Computed values

- CrIr₂Rh (I4/mmm): PBEsol+DMFT largest lasting magnetic moment of any d shell in the paramagnetic regime 0.944 Bohr magnetons, largest instantaneous d-shell moment m_inst 2.235 Bohr magnetons, quasiparticle mass renormalisation 1.546
- CrTiSiN (R3m), (112̄0) surface plane, 4.3 Å thick layer: PBEsol+DMFT largest lasting magnetic moment of any d shell in the paramagnetic regime 3.711 Bohr magnetons, largest instantaneous d-shell moment m_inst 3.905 Bohr magnetons
- Zr2VAl3 (R-3m), neutral V vacancy, 24-atom cell: PBEsol+DMFT largest lasting magnetic moment of any d shell in the paramagnetic regime 0.806 Bohr magnetons, largest instantaneous d-shell moment m_inst 2.105 Bohr magnetons
- Zr₃V₃C (Fd3̄m), Bi substitutional on vanadium (Bi_V) (site 2 of 2), site fraction 1/12: PBEsol+DMFT largest lasting magnetic moment of any d shell in the paramagnetic regime 0.571 Bohr magnetons, largest instantaneous d-shell moment m_inst 2.026 Bohr magnetons
- BaTiBi3 (P63/mmc): PBEsol+DMFT largest lasting magnetic moment of any d shell in the paramagnetic regime 0.150 Bohr magnetons, largest instantaneous d-shell moment m_inst 1.624 Bohr magnetons, quasiparticle mass renormalisation 1.090
- La₃RhPt₂In₃ (P31m): PBEsol+DMFT largest lasting magnetic moment of any d shell in the paramagnetic regime 0.052 Bohr magnetons, largest instantaneous d-shell moment m_inst 1.151 Bohr magnetons
- NiCu₂Al₂ (R3̄m): PBEsol+DMFT largest lasting magnetic moment of any d shell in the paramagnetic regime 0.214 Bohr magnetons, largest instantaneous d-shell moment m_inst 0.986 Bohr magnetons
- MnFe₄B₂P (Fmmm), Cl substitutional on P (ClP), site fraction 1/4: PBEsol+DMFT largest lasting magnetic moment of any d shell in the paramagnetic regime 1.819 Bohr magnetons, largest instantaneous d-shell moment m_inst 2.520 Bohr magnetons
- MnRh5Se8 (I-4m2), P substituting for Se (next to 4 Rh), 1 in 16: PBEsol+DMFT largest lasting magnetic moment of any d shell in the paramagnetic regime 4.022 Bohr magnetons, largest instantaneous d-shell moment m_inst 4.122 Bohr magnetons
- CuAu-type NiPt, Zn substitutional on Ni (ZnNi), site fraction 1/16: PBEsol+DMFT largest lasting magnetic moment of any d shell in the paramagnetic regime 0.411 Bohr magnetons, largest instantaneous d-shell moment m_inst 1.070 Bohr magnetons
- Co₇Cu (R3̄m), Ga substitutional on Co (GaCo) (site 4 of 4), 14.3% Ga-doped: PBEsol+DMFT largest lasting magnetic moment of any d shell in the paramagnetic regime 0.934 Bohr magnetons, largest instantaneous d-shell moment m_inst 1.658 Bohr magnetons
- BaSrCaFeO₆ (F4̄3m), Mg substitutional on Ca (MgCa), site fraction 1/4: PBEsol+DMFT largest lasting magnetic moment of any d shell in the paramagnetic regime 2.683 Bohr magnetons, largest instantaneous d-shell moment m_inst 2.989 Bohr magnetons
- tetragonal spinel ZnV₂O₄, Mg substitutional on vanadium (Mg_V), site fraction 1/8: PBEsol+DMFT largest lasting magnetic moment of any d shell in the paramagnetic regime 1.909 Bohr magnetons, largest instantaneous d-shell moment m_inst 2.176 Bohr magnetons
- Nb2Mo3N5 (P-6m2), C substituting for N (site 3 of 3), 1 in 20: PBEsol+DMFT largest lasting magnetic moment of any d shell in the paramagnetic regime 0.127 Bohr magnetons, largest instantaneous d-shell moment m_inst 1.693 Bohr magnetons
- HfNbMnCo (F-43m), neutral Hf vacancy, 32-atom cell: PBEsol+DMFT largest lasting magnetic moment of any d shell in the paramagnetic regime 0.671 Bohr magnetons, largest instantaneous d-shell moment m_inst 1.888 Bohr magnetons
- SrFeRhAs₂ (I4̄m2): PBEsol+DMFT largest lasting magnetic moment of any d shell in the paramagnetic regime 0.457 Bohr magnetons, largest instantaneous d-shell moment m_inst 1.869 Bohr magnetons